DFT results

Compound	Space group	Case	Functional	Remark	Result
La3Ir3O11	Pn-3	dilute Cu solute	DFT (r2SCAN)	it replaces Ir; with a chemical potential of -0.71 eV for the replaced atom	solution energy E_sol (elemental solute reference) 0.39 eV
Fe₁.₇₅V₀.₂₅O₃	R3̄c, #167	randomly substituted solid solution	r2SCAN+U	-	mean separation between nearest-neighbor vanadium and oxygen atoms 2.02 angstrom; mean separation between nearest-neighbor iron and oxygen atoms 2.04 angstrom
rhombohedral MnGeB₂O₆	R3̄, #148	(101̄4)-oriented surface, O-terminated, with O and B beneath, from the bulk band edges	r2SCAN+U	-	E_vac − E_CBM 3.12 eV
EuNiSi2	Cmcm	(010) surface, ending in half a plane of Eu over Si	DFT (r2SCAN)	-	electron work function 2.33 eV
La2O3	-	Ni migration by the interstitial mechanism, hexagonal, charge 0	hybrid DFT (HSE06)	this method missed its lab check	ΔEm for migration in the (0 0 1) plane 0.82 eV
cubic Dy-Ni-Bi compound DyNiBi	F4̄3m, #216	(100)-oriented surface, terminated by half a layer of Ni, with DyBi beneath	DFT (r2SCAN)	-	surface energy 1.21 J/m^2
tetragonal aluminum tin telluride (Al₂SnTe)	I4̄2d, #122	(001)-oriented surface, terminated by half a layer of Al, with SnTe beneath	r2SCAN+rVV10	-	vertical relaxation of surface aluminum (negative towards the centre of the slab) -2.13 angstrom
Y3AlO6	Cmc21	O vacancy, site 8b at 0.16 0.02 0.27	r2SCAN with HSE06 band edges	-	spectral width of the emission at T = 300 K (h⁺ capture, initial q = +1) 0.64 eV
SrCa3Ge2	Pmc21	Ho on Ca's site, site 2a at 0 0.33 0.37, in the growth that favours it most	r2SCAN with HSE06 band edges	-	defect formation energy ΔHD,q (q = +1, EF = EV) -0.48 eV; defect formation energy ΔHD,q (q = 0, EF = EV) 0.33 eV
triclinic lithium tungsten oxide (Li₂W₂O₇)	P1̄, #2	sulfur on the oxygen site, on the 2i (0.08, 0.71, 0.87) site	r2SCAN with HSE06 band edges	further charges may be stable	transition level ε(+4/+2) measured from the VBM 1.82 eV; transition level ε(+4/+2) measured down from the CBM 3.29 eV; transition level ε(+2/0) measured from the VBM 1.86 eV; transition level ε(+2/0) measured down from the CBM 3.25 eV
C6H6MnN4S2	P21/c	-	r2SCAN+rVV10	-	E_exf per unit area 15.7 meV/Å²; E_exf 25 meV per atom; ionization potential of the 2D sheet 4.67 eV; electron affinity EEA of the free-standing monolayer 1.76 eV
C11H10O3	P21	H vacancy, site 2a at 0.08 0.06 0.48, in equilibrium with the phases into which the crystal would decompose	r2SCAN+rVV10 with HSE06 band edges	further charges may be stable	defect formation enthalpy with the Fermi energy at midgap 1.79 eV
monoclinic Ba₂GeO₄	P2₁/c, #14	germanium vacancy defect	r2SCAN with HSE06 band edges	further charges may be stable	number of unpaired electrons (q = -4) 0.00
tetragonal terbium ruthenium germanide (TbRu₂Ge₂)	I4/mmm, #139	(001)-oriented surface, terminated by half a layer of Tb, with Ge beneath	DFT (r2SCAN)	-	surface energy 1.27 J/m^2
monoclinic bismuth indium selenide (BiInSe₂)	C2/m, #12	(001)-oriented surface, BiSe-terminated, with In beneath	r2SCAN+rVV10	-	electron work function 4.23 eV
α-quartz SiO₂	-	vacancy–sulfur complex (v(Si)–S(O))	hybrid DFT (HSE06)	S_O–v_Si(-4) may not be converged	magnetic moment (q = -4) 0 μB
YMgInS4	Imma	N on S's site, site 8i at 0.24 0.25 0.01	r2SCAN with HSE06 band edges	further charges may be stable	transition level ε(+3/-1) measured from the VBM 0.59 eV; transition level ε(+3/-1) measured down from the CBM 1.13 eV
monoclinic SrLaO₄	Cm, #8	(100)-oriented surface, O-terminated, with La beneath, from the bulk band edges	DFT (r2SCAN)	-	E_vac − E_CBM 3.19 eV
MgZn2N2	P-3m1	(01-11) surface, ending in N over MgZn2	DFT (r2SCAN)	-	theoretical Eg,surf 0.49 eV
orthorhombic silver iron tin selenide (Ag₂FeSnSe₄)	Pmn2₁, #31	(100)-oriented surface, terminated by half a layer of Ag₂Se₂, with FeSnSe₂ beneath, from the bulk band edges	r2SCAN+rVV10	-	E_vac − E_CBM 5.35 eV
tetragonal silver zinc indium telluride (AgZn₂InTe₄)	I4̄2m, #121	indium vacancy defect	r2SCAN+rVV10 with HSE06 band edges	further charges may be stable	transition level ε(+1/0) measured from the VBM 0.01 eV; transition level ε(+1/0) measured down from the CBM 1.52 eV; transition level ε(-2/-3) measured from the VBM 1.11 eV; transition level ε(-2/-3) measured down from the CBM 0.42 eV
BeO	P63mc	Ga migration by the interstitial mechanism, wurtzite, charge +3	DFT (r2SCAN)	-	ΔEm for migration in the (0 0 1) plane 2.15 eV; 3D migration energy Em (upper bound) 2.59 eV
huntite-type HoAl₃B₄O₁₂	-	(112̄3)-oriented surface, terminated by half a layer of O, with Al (out of Al₂BO), B, 2 O (out of 3 O), half a layer of O, O, half a layer of B, Al, 2 O, 2 O, Al₂B (out of Al₂BO) and B beneath, from the bulk band edges	hybrid DFT (HSE06)	4f levels left out	E_vac − E_CBM 1.12 eV
rhombohedral gallium selenide (Ga₇Se₁₀)	R32, #155	arsenic on the selenium site, 18f lattice site located at 0.03, 0.47, 0.39	DD-RSH-CAM	further charges may be stable	transition level ε(+1/-1) measured from the VBM 0.80 eV; transition level ε(+1/-1) measured down from the CBM 2.20 eV